1. Cu2InAlTe4 (copper indium aluminum telluride) (I-4): r²SCAN mass per unit volume 5.61 g cm⁻³, decomposition energy (negative if stable) 3 meV/atom, cohesive energy (E_coh) 3.25 eV per atom
2. Al6S7 (aluminum sulfide) (P2_1/m): r²SCAN mass per unit volume 2.66 g cm⁻³, decomposition energy (negative if stable) 178 meV/atom, cohesive energy (E_coh) 4.19 eV per atom
3. B2S2O9 (C2): r2SCAN+rVV10 mass per unit volume 2.81 g cm⁻³, decomposition energy (negative if stable) -56 meV/atom, cohesive energy (E_coh) 5.20 eV per atom
4. Cu2CdGeTeSe3 (Cm): r2SCAN+rVV10 mass per unit volume 5.84 g cm⁻³, decomposition energy (negative if stable) 18 meV/atom, cohesive energy (E_coh) 3.36 eV per atom
5. PdCu5Al2 (Pbam): r²SCAN mass per unit volume 7.93 g cm⁻³, decomposition energy (negative if stable) 41 meV/atom, cohesive energy (E_coh) 4.14 eV per atom, DOS at the Fermi level 0.33 per eV per atom
6. intermetallic MgSn3 (Pm-3m): r²SCAN mass per unit volume 6.19 g cm⁻³, decomposition energy (negative if stable) 186 meV/atom, cohesive energy (E_coh) 2.78 eV per atom, DOS at the Fermi level 0.34 per eV per atom
7. Ga2Se3 (P-3m1): HSE06+D3 mass per unit volume 5.93 g cm⁻³, decomposition energy (negative if stable) 149 meV/atom
8. barium tellurite (BaTeO3) (P2_1/m): r2SCAN+rVV10 mass per unit volume 5.67 g cm⁻³, decomposition energy (negative if stable) -23 meV/atom, cohesive energy (E_coh) 4.81 eV per atom
9. Cu2GaAlTe4 (I-4): r²SCAN mass per unit volume 5.57 g cm⁻³, decomposition energy (negative if stable) 1 meV/atom, cohesive energy (E_coh) 3.30 eV per atom
10. intermetallic NiCd (P4/mmm): r²SCAN mass per unit volume 9.70 g cm⁻³, decomposition energy (negative if stable) 98 meV/atom, cohesive energy (E_coh) 2.78 eV per atom, DOS at the Fermi level 0.37 per eV per atom
11. barium iodate (Ba(IO3)2) (C2/c): r²SCAN mass per unit volume 4.81 g cm⁻³, decomposition energy (negative if stable) -142 meV/atom, cohesive energy (E_coh) 3.54 eV per atom [expt.: density = 5.23 g/cm³ (293 K)]
12. Pr2CuSi2 (praseodymium copper silicide) (C2/m): r²SCAN mass per unit volume 5.99 g cm⁻³, decomposition energy (negative if stable) 23 meV/atom, DOS at the Fermi level 0.29 per eV per atom
13. Sc2Rh12P7 (scandium rhodium phosphide) (P-6): r²SCAN mass per unit volume 8.66 g cm⁻³, decomposition energy (negative if stable) 38 meV/atom, cohesive energy (E_coh) 5.57 eV per atom, DOS at the Fermi level 0.59 per eV per atom
14. Mg2HgSe3 (magnesium mercury selenide) (Imm2): r2SCAN+rVV10 mass per unit volume 4.99 g cm⁻³, decomposition energy (negative if stable) 33 meV/atom, cohesive energy (E_coh) 3.11 eV per atom
15. V3TcB4 (vanadium technetium boride) (Pmm2): r²SCAN mass per unit volume 6.67 g cm⁻³, decomposition energy (negative if stable) -3 meV/atom, cohesive energy (E_coh) 6.43 eV per atom, DOS at the Fermi level 0.44 per eV per atom
16. silicon monotelluride (SiTe) (P-3m1): optB86b-vdW mass per unit volume 4.64 g cm⁻³, decomposition energy (negative if stable) 81 meV/atom, DOS at the Fermi level 0.09 per eV per atom